Formula	Space group	Case	Theory	Mean outward displacement of first-shell atoms from the defect site [angstrom]	max. displacement of host atoms [angstrom]
Ga4Al3As7	Cm, No. 8	neutral aluminum vacancy (site 1 of 3), supercell of 42 atoms	PBEsol	-0.251	0.330
ordered Ga0.5Al0.5P	Pm, No. 6	neutral aluminum-on-phosphorus antisite (site 4 of 6), supercell of 24 atoms	PBEsol	0.144	0.169
AlSb	Cmc2_1, No. 36	neutral aluminum vacancy, 32-atom simulation cell, -1% equibiaxial strain parallel to (10-10)	PBE	-0.310	0.338
epsilon-Ag3Sn	Pmmn, No. 59	neutral tin-on-silver antisite (site 1 of 2), supercell of 32 atoms	PBE	0.065	0.102
TiRuO4	P-42_1m, No. 113	neutral oxygen vacancy (next to 2 Ru and 1 Ti), supercell of 24 atoms	PBE	0.211	0.302
SnGeSSe	R3m, No. 160	neutral tin-on-sulfur antisite, supercell of 28 atoms	PBEsol	0.056	0.130
SrAu5	P6/mmm, No. 191	neutral gold vacancy (8-fold site), supercell of 36 atoms	PBEsol	-0.069	0.086
ScGe2SbTe5	P3m1, No. 156	neutral tellurium vacancy (next to 3 Sb), supercell of 36 atoms	r²SCAN+rVV10	-0.128	0.133
Mo2Ta2CN3	P3m1, No. 156	neutral nitrogen vacancy (site 2 of 3), supercell of 32 atoms	PBE	0.044	0.083
ordered ZnS0.5Se0.5	R3m, No. 160	neutral zinc vacancy (next to 3 S and 1 Se), supercell of 28 atoms	r2SCAN	-0.024	0.121
Zr2HfSiO8	Cmm2, No. 35	neutral oxygen vacancy (site 2 of 4), supercell of 24 atoms	PBE	-0.040	0.200
AlVC2	P6_3mc, No. 186	neutral carbon vacancy (next to 3 Al and 1 V), supercell of 32 atoms	PBEsol	0.195	0.760
Cd3SSeTe	Imm2, No. 44	neutral tellurium-on-sulfur antisite, supercell of 30 atoms	PBE	0.226	0.253
WMoB4	R3m	neutral Mo vacancy, 24-atom cell	LDA	-0.032	0.054
YPtCd	I4mm, No. 107	neutral platinum-on-cadmium antisite, supercell of 27 atoms	PBEsol	0.009	0.340
α-B2O3	P3_121, No. 152	neutral oxygen vacancy (site 2 of 2), supercell of 45 atoms	PBEsol	-0.293	0.350